Formula, Space group, System, Method, Remark, Result
MgNbRuNi, No. 216, -, PBEsol, -, average DOS within approximately ±0.2 eV of the Fermi level 0.847 states/eV per atom; avg. Fermi velocity vF 3.147 10⁵ m/s; intraband plasma frequency ωp (isotropic average) 4.369 eV; directionally averaged resistivity–mean free path product 8.760 10⁻¹⁶ Ω m²
PbGe3, I-42d, on the lattice of SnGe3, HSE06, -, average DOS within approximately ±0.2 eV of the Fermi level 0.012 states/eV per atom
La3FeGe, No. 99, using the La3FeSn cell parameters, N12, -, average DOS within approximately ±0.2 eV of the Fermi level 0.558 states/eV per atom
Hf2TiS2Se4, P3m1, "-4.5% biaxial strain in the (0001) plane, other dimensions held", rVV10, -, average DOS within approximately ±0.2 eV of the Fermi level 0.208 states/eV per atom; strain energy Es 46.02 meV/atom; half-trace of the in-plane stress tensor (compression negative) -7.399 GPa
CaScPt2Ga2, P-3m1, -, SCAN+rVV10, -, average DOS within approximately ±0.2 eV of the Fermi level 0.520 states/eV per atom
In2Ga2N3Sb, Amm2, -, PBEsol+D3(BJ), doubtful, average DOS within approximately ±0.2 eV of the Fermi level 0.159 states/eV per atom
NbAsS, No. 71, uniaxial strain ∥ [001]: +3%, r2SCAN, -, average DOS within approximately ±0.2 eV of the Fermi level 0.739 states/eV per atom; strain energy Es 7.140 meV/atom; longitudinal stress in uniaxial tension (+) or compression (−) 4.501 GPa
MnInAl2, No. 139, -, LDA, -, average DOS within approximately ±0.2 eV of the Fermi level 0.462 states/eV per atom; avg. Fermi velocity vF 3.191 10⁵ m/s; spin polarization near EF 26.73 %; maximum local spin moment 1.913 μB
Ni6AgSb, No. 187, -, PBEsol+SOC, -, average DOS within approximately ±0.2 eV of the Fermi level 1.363 states/eV per atom; maximum local spin moment 0.163 μB; magnitude of the largest atomic orbital magnetic moment 0.016 μB
Sc6Ga2N, No. 225, "biaxial ε∥ = +0.5%, (001) plane", AM05, -, average DOS within approximately ±0.2 eV of the Fermi level 0.875 states/eV per atom
Zr5Li, P4/mmm, -, HSE06, -, average DOS within approximately ±0.2 eV of the Fermi level 0.909 states/eV per atom
Lu2AgSn, No. 225, -, r2SCAN, -, average DOS within approximately ±0.2 eV of the Fermi level 0.836 states/eV per atom; avg. Fermi velocity vF 3.520 10⁵ m/s; intraband plasma frequency ωp (isotropic average) 3.876 eV; directionally averaged resistivity–mean free path product 14.03 10⁻¹⁶ Ω m²